Calculated properties

1. monoclinic HfO2, nitrogen substituting for oxygen (NO), on the O site with 3 Hf neighbours at a mean 2.08 Å, net spin 0 μB at charge +1 and 1 μB at charge 0: HSE (remark: one charge is never the lowest (negative U); a lower electronic state was found; one vibration describes it poorly; from an extrapolated curve; such barriers missed their lab check, and real ones can be far lower) classical e⁻ capture barrier (CCD curve crossing, q_initial = +1) 0.01 eV, electron capture barrier from Marcus theory (initial charge state +1) 0.04 eV
2. α-quartz SiO2 (P3_221), sulfur-vacancy pair (SO–VO), net spin 0 μB at charge 0 and 1 μB at charge -1: HSE (remark: the same atoms are lower as another defect; from an extrapolated curve; such barriers missed their lab check, and real ones can be far lower) classical e⁻ capture barrier (CCD curve crossing, q_initial = 0) 0.31 eV, electron capture barrier from Marcus theory (initial charge state 0) 0.30 eV
3. c-Si, gold-tellurium pair (AuSi–TeSi), net spin 2 μB at charge +1 and 1 μB at charge 0: DD-r2SCAN (remark: the spin is unsure; from an extrapolated curve; such barriers missed their lab check, and real ones can be far lower) classical e⁻ capture barrier (CCD curve crossing, q_initial = +1) 0.53 eV, classical thermal barrier for hole capture from the 1D configuration-coordinate model, starting charge state 0 0.20 eV
4. wurtzite GaN (P6_3mc), rhodium at an interstitial site (Rh_i), net spin 2 μB at charge +1 and 1 μB at charge 0: HSE (remark: one vibration describes it poorly; such barriers missed their lab check, and real ones can be far lower) classical e⁻ capture barrier (CCD curve crossing, q_initial = +1) 0.20 eV
5. 4H-SiC (P6_3mc), tantalum substituting for silicon (TaSi), on the quasi-cubic site of Si, net spin 0 μB at charge +1 and 1 μB at charge 0: r²SCAN (remark: from an extrapolated curve; such barriers missed their lab check, and real ones can be far lower) classical e⁻ capture barrier (CCD curve crossing, q_initial = +1) 0.02 eV
6. beta-Si3N4 (P6_3/m), hydrogen-oxygen pair (H_i–O_i), net spin 0 μB at charge +1 and 1 μB at charge 0: HSE (remark: one charge is never the lowest (negative U); the carrier changes its orbital on the way; from an extrapolated curve; such barriers missed their lab check, and real ones can be far lower) classical e⁻ capture barrier (CCD curve crossing, q_initial = +1) 0.02 eV, electron capture barrier from Marcus theory (initial charge state +1) 0.13 eV, non-radiative hole-capture barrier by Marcus theory, starting from charge state 0 0.30 eV
7. m-ZrO2, rhenium substituting for zirconium (ReZr), net spin 2 μB at charge +1 and 3 μB at charge 0: r²SCAN (remark: a lower electronic state was found; from an extrapolated curve; such barriers missed their lab check, and real ones can be far lower) classical e⁻ capture barrier (CCD curve crossing, q_initial = +1) 0.02 eV
8. InGaZnO4 (P2/m), Cr on Ga's site, with its cations ordered, net spin 2 μB at charge +1 and 3 μB at charge 0: HISS (remark: such barriers missed their lab check, and real ones can be far lower) classical e⁻ capture barrier (CCD curve crossing, q_initial = +1) 0.02 eV, electron capture barrier from Marcus theory (initial charge state +1) 0.03 eV, classical thermal barrier for hole capture from the 1D configuration-coordinate model, starting charge state 0 0.09 eV, non-radiative hole-capture barrier by Marcus theory, starting from charge state 0 0.06 eV
9. zinc-blende GaAs (F-43m), silicon-vacancy pair (SiGa–VAs), net spin 0 μB at charge +2 and 1 μB at charge +1, in a metastable form at charge +2: DD-r2SCAN (remark: one charge is never the lowest (negative U); the pair isn't bound at some charges; one vibration describes it poorly; such barriers missed their lab check, and real ones can be far lower) classical thermal barrier for hole capture from the 1D configuration-coordinate model, starting charge state +1 0.05 eV
10. sapphire (Al2O3), hydrogen at an interstitial site (H_i), net spin 1 μB at charge 0 and 0 μB at charge -1: HSE (remark: one charge is never the lowest (negative U); such barriers missed their lab check, and real ones can be far lower) classical e⁻ capture barrier (CCD curve crossing, q_initial = 0) 0.09 eV, electron capture barrier from Marcus theory (initial charge state 0) 0.06 eV, classical thermal barrier for hole capture from the 1D configuration-coordinate model, starting charge state -1 0.83 eV, non-radiative hole-capture barrier by Marcus theory, starting from charge state -1 0.62 eV
11. diamond-cubic Ge, carbon at an interstitial site (C_i), net spin 0 μB at charge 0 and 1 μB at charge -1: HSE (remark: the spin is unsure; a lower electronic state was found; the carrier changes its orbital on the way; one vibration describes it poorly; from an extrapolated curve; such barriers missed their lab check, and real ones can be far lower) classical e⁻ capture barrier (CCD curve crossing, q_initial = 0) 0.30 eV